Simulation summary

Within transition-state theory with Eckart tunneling on ωB97M-V//ωB97X-D3(BJ), the gas-phase abstraction WH2Cp2 + NH2 → WHCp2 + NH3 (remark: not checked against measurements; overstated, as the saddle lies below the reactants; strong spin-orbit coupling is left out) is found to have a common logarithm of the limiting high-pressure reaction probability per collision at 100 °C of -2.6, a common logarithm of the limiting high-pressure reaction probability per collision at 200 °C of -2.7, a common logarithm of the limiting high-pressure reaction probability per collision at 300 °C of -2.7 and a common logarithm of the limiting high-pressure reaction probability per collision at 400 °C of -2.8.
The (Mg_Zn–H_i) defect complex in zinc(II) oxide (net charge +1 e) was studied in r²SCAN, where its net Bader charge of one oxygen atom located 0.9 Å from the centre of the defect equals -1.33 e, its mean Bader charge per atom for 2 O atoms lying 2.5 Å from the defect center equals -1.36 e, its mean Bader charge per atom for 2 Zn atoms lying 2.7 Å from the defect center equals 1.27 e, its Bader charge on a single O atom at 2.8 Å from the defect centre, the lower of 2 distinct values there equals -1.35 e, its Bader charge on a single O atom at 2.8 Å from the defect centre, the higher of 2 distinct values there equals -1.27 e and its net Bader charge of one zinc atom located 2.9 Å from the centre of the defect equals 1.22 e.
gaseous ReO2(NH2) (name: amidodioxorhenium) was studied in PBE0-D3(BJ)//ωB97X-D3(BJ) (remark: not checked against measurements), where its vertical ionization energy equals 9.00 eV, its ionization energy (adiabatic) equals 8.88 eV, its vertical electron affinity EA_v equals 0.83 eV, its adiabatic electron affinity equals 1.54 eV and its vertical electron detachment energy of the anion equals 2.26 eV.
Within r2SCAN+rVV10, a free-standing (011) film of 8 cation layers cut from polar orthorhombic (Pca21) ZrO2 (polar axis c, 1×2 cell, with 1 × (F⁻ added on the positive face and O replaced by F on the negative face) per 76 Å² cell) (remark: not checked against measurements; it may have no barrier to the lower form; only metastable) is found to have an avg. bond length (cation layer no. 7 from the +P surface) of 2.137 Å and an avg. bond length (cation layer no. 8 from the +P surface) of 2.072 Å.
Within PBE0-D3(BJ)/SMD//B3LYP-D4, hydrolysis of the Si–O bond in the SiO2 cluster model Si(OH)2F-OSiH3 by H2O in aqueous solution (microsolvated by 3 additional waters, in pure water, associative channel) (remark: this method missed its lab check; in ωB97M-V/SMD it lies below a neighboring minimum, so is no barrier from that side) is found to have a ΔG‡(TS2, H transfer) measured from the separated reactants at 25 °C of 42.8 kJ/mol.
the aqueous complexation reaction [Fe(NH3)4(H2O)2]2+ + NH3 = [Fe(NH3)5(H2O)]2+ + H2O was studied in LC-ωPBE-D3(BJ)/SMD//B3LYP-D4 with no outer waters (remark: the same calculation in ωB97M-V/SMD missed its lab check; the method's mean absolute error on like measurements is 8.8 log units; a species may have a lower form), where its binding constant expressed as log10 K at 25 °C equals 2.7.
Within r2SCAN+rVV10, the P21/c phase of HfO2 (on a (111) polar-phase template at -2% epitaxial strain, each phase in its own minimum-energy orientation) (remark: not checked against measurements; the monoclinic phase is strongly distorted) is found to have a shortest pseudocubic lattice parameter of 5.016 Å, a length of the middle pseudocubic axis of 5.140 Å and a long-axis lattice parameter of the pseudocubic cell of 5.342 Å.
the gas-phase dissociative ionization e⁻ + TeOBr2 → TeBr2⁺ + O + 2 e⁻ was studied in r2SCAN-D4//ωB97X-D3(BJ) (remark: not checked against measurements), where its reaction threshold energy from thermochemistry at 0 K equals 12.21 eV.